{"compound": "In₃SbS₂Se₄", "space_group": "No. 8", "method": "PET-MAD-S 1.6+D3(BJ) (machine-learned potential)", "volume [Å³ per atom]": 25.3}
{"compound": "Sn2CGe", "space_group": "P63mc", "method": "GGA-PBEsol", "volume [Å³ per atom]": 21.8}
{"compound": "NbScC₂", "space_group": "No. 166", "system": "+0.5% biaxial strain in the (0001) plane", "method": "GGA-PBE", "volume [Å³ per atom]": 11.9}
{"compound": "Mg3Cd3P4", "space_group": "P-42m", "method": "GGA-PBEsol", "volume [Å³ per atom]": 22.1}
{"compound": "HfNb3WC5", "space_group": "R3m", "method": "GGA-PBE", "volume [Å³ per atom]": 11.2}
{"compound": "Pb2TiZrO6", "space_group": "P4/mmm", "system": "at 4.5 GPa", "method": "PET-OMAD-S (machine-learned potential)", "volume [Å³ per atom]": 12.8}
{"compound": "Si4GeC2Sn", "space_group": "Pm", "method": "GFN1-xTB (tight binding)", "volume [Å³ per atom]": 16.6}
{"compound": "TiNi₄GeO₈", "space_group": "No. 216", "method": "GGA-PBEsol", "volume [Å³ per atom]": 10.0}
{"compound": "titanium aluminide", "space_group": "No. 187", "system": "-2% biaxial strain in the (0001) plane", "method": "LDA", "volume [Å³ per atom]": 15.3}
{"compound": "TaWMoP3", "space_group": "P-6m2", "method": "GGA-PBEsol", "volume [Å³ per atom]": 14.6}
{"compound": "ordered GaSb₀.₅As₀.₅", "space_group": "No. 115", "system": "+3% biaxial strain in the (100) plane", "method": "MACE-MPA-0 (machine-learned potential)", "volume [Å³ per atom]": 27.8}
{"compound": "ordered Hf₀.₂₅Zr₀.₇₅S₂", "space_group": "No. 111", "system": "at 3 GPa", "method": "SevenNet-l3i5+D3(BJ) (machine-learned potential)", "volume [Å³ per atom]": 19.8}